Computed values

Within DFT-HSE06, Se substituting for O (next to 1 Nb and 2 Ru) in RuNbO4 in P-421m (1 in 16) (remark: doubtful: the cell isn't fully relaxed) is found to have a substitution energy of 3.36 eV.